First-principles data

Au$_{2}$CoMg$_{3}$ in P4/mmm by DFT (PBEsol) (remark: without LO-TO splitting) => highest Γ-point phonon frequency 309 cm-1
Ni$_{4}$KO$_{5}$F in Cmmm by PBE+U => net spin moment 0.46 μ_B/atom
CoLiCs$_{2}$F$_{6}$ in P-3m1 by HSE06 hybrid DFT (remark: doubtful: the run may have ended in a false, metastable or unconverged electronic or spin state) => highest spin magnetic moment among all atomic sites 0.000 μB
AsAl$_{3}$N$_{3}$Sb in Cm, with the lattice vectors of InAl$_{3}$N$_{3}$Sb by r2SCAN meta-GGA => density of states within about 0.2 eV of the Fermi energy 0.086 states/eV per atom